Simulation summary

regular Si atom (as a self-trapping site) near the interface of SiO2 on the polar faces of 4H-SiC (model 3), 1.9 Å into the amorphous SiO2 from interface 2, the C face, (000-1), of 4H-SiC against SiO2, at a site bonded to 4 O, Fermi level at the VBM of 4H-SiC by r2SCAN (remark: one site in one model; not checked against measurements) => formation energy from the neutral site as built, charge 0 0.00 eV
regular Si atom (as a self-trapping site) near the interface of La-doped HfO2/SiO2 on Si(001), 1.6 Å into the amorphous SiO2 from interface 2, the first interface of SiO2 with HfO2, at a site bonded to 4 O, Fermi level at the VBM of Si by HISS (remark: one site in one model; not checked against measurements) => formation energy from the neutral site as built, charge 0 0.00 eV